[r2SCAN+rVV10] bare TiN(100) slab, methanesulfonic acid adsorbed, in-plane cell area 1.16 nm²: change in the cell's dipole moment on adsorption (positive if its positive end points outward) = 0.20 e Å, change in work function on adsorption = -0.32 eV, zero-point correction to the adsorption energy = 0.01 eV, harmonic entropy of adsorption (250 °C, 1 bar) = -171 J/(mol K)
[r2SCAN+rVV10] amorphous Si3N4 with 4.3 NH2 and 4.3 NH per nm², H2 adsorbed on a full inhibitor layer of butanoic acid (bound by nPrCOOH + NH2* → C4H7O2* + NH3; 4.3 per nm²), 1.16 nm² cell (remark: one patch of a glass that a learned potential made; the slab has a lower form): change in the cell's dipole moment on adsorption (positive if its positive end points outward) = 0.05 e Å, zero-point correction to the adsorption energy = 0.05 eV, harmonic entropy of adsorption (250 °C, 1 bar) = -71 J/(mol K)
[r2SCAN+rVV10] bare Cu(111) slab, pinacolborane adsorbed, in-plane cell area 0.88 nm²: change in the cell's dipole moment on adsorption (positive if its positive end points outward) = 0.67 e Å, change in work function on adsorption = -1.36 eV, zero-point correction to the adsorption energy = -0.02 eV, harmonic entropy of adsorption (250 °C, 1 bar) = -162 J/(mol K)
[r2SCAN+rVV10] a-SiO2 surface covered with fluorine at 4.1 atoms/nm², tricarbonyl(trimethylenemethane)ruthenium adsorbed, in-plane cell area 1.45 nm² (remark: one patch of a glass that a learned potential made; the slab has a lower form): change in the cell's dipole moment on adsorption (positive if its positive end points outward) = 0.10 e Å, zero-point correction to the adsorption energy = 0.03 eV, harmonic entropy of adsorption (250 °C, 1 bar) = -178 J/(mol K)
[r2SCAN+rVV10] amorphous Al2O3 with 7.2×10¹⁴ OH/cm², SiCl4 adsorbed, in-plane cell area 1.11 nm² (remark: includes a surface proton's move; one patch of a glass that a learned potential made; the slab has a lower form): change in the cell's dipole moment on adsorption (positive if its positive end points outward) = -0.43 e Å, zero-point correction to the adsorption energy = 0.08 eV, harmonic entropy of adsorption (250 °C, 1 bar) = -171 J/(mol K)
[r2SCAN+rVV10] amorphous HfO2 with 6.7×10¹⁴ OH/cm², benzotriazole adsorbed, in-plane cell area 1.19 nm² (remark: one patch of a glass that a learned potential made): change in the cell's dipole moment on adsorption (positive if its positive end points outward) = 0.30 e Å, zero-point correction to the adsorption energy = 0.07 eV, harmonic entropy of adsorption (250 °C, 1 bar) = -199 J/(mol K)
[r2SCAN+rVV10] amorphous Si2N2O with surface coverages of 1.7 nm⁻² for NH2, 3.4 nm⁻² for OH and 3.4 nm⁻² for NH, MoF6 adsorbed, in-plane cell area 1.18 nm² (remark: includes a surface proton's move; one patch of a glass that a learned potential made; the slab has a lower form): change in the cell's dipole moment on adsorption (positive if its positive end points outward) = -0.70 e Å, zero-point correction to the adsorption energy = 0.11 eV, harmonic entropy of adsorption (250 °C, 1 bar) = -202 J/(mol K)
[r2SCAN+rVV10] native oxide of molybdenum, modeled as amorphous MoO3 with 4.1 OH per nm², tetrakis(dimethylamido)hafnium adsorbed, in-plane cell area 1.46 nm² (remark: an electron probably moves on adsorption; one patch of a glass that a learned potential made): change in the cell's dipole moment on adsorption (positive if its positive end points outward) = 1.25 e Å, zero-point correction to the adsorption energy = 0.07 eV, harmonic entropy of adsorption (250 °C, 1 bar) = -240 J/(mol K)
[r2SCAN+rVV10] H/Si(100)-(2×1) at one H per dimer atom, MoCl5 adsorbed, in-plane cell area 1.18 nm²: change in the cell's dipole moment on adsorption (positive if its positive end points outward) = -0.23 e Å, zero-point correction to the adsorption energy = 0.00 eV, harmonic entropy of adsorption (250 °C, 1 bar) = -164 J/(mol K)
[r2SCAN+rVV10] amorphous Ta2O5 with 4.7×10¹⁴ OH/cm², HfCl4 adsorbed, in-plane cell area 1.27 nm² (remark: one patch of a glass that a learned potential made; the slab has a lower form): change in the cell's dipole moment on adsorption (positive if its positive end points outward) = -1.03 e Å, zero-point correction to the adsorption energy = 0.04 eV, harmonic entropy of adsorption (250 °C, 1 bar) = -192 J/(mol K)
[r2SCAN+rVV10] bare Mo(110), Mo(C6H6)2 adsorbed, 1.12 nm² cell (remark: crowded by its periodic images; the adsorbed molecule has a nearly broken bond): change in the cell's dipole moment on adsorption (positive if its positive end points outward) = 0.79 e Å, change in work function on adsorption = -1.34 eV, zero-point correction to the adsorption energy = -0.28 eV, harmonic entropy of adsorption (250 °C, 1 bar) = -191 J/(mol K)
[r2SCAN+rVV10] (0001) surface of wurtzite CoO bearing 5.7 bridging OH groups per square nanometre, representing cobalt native oxide, pyridine adsorbed, in-plane cell area 1.40 nm² (remark: includes a rearrangement of the surface): change in the cell's dipole moment on adsorption (positive if its positive end points outward) = 0.60 e Å, zero-point correction to the adsorption energy = 0.04 eV, harmonic entropy of adsorption (250 °C, 1 bar) = -165 J/(mol K)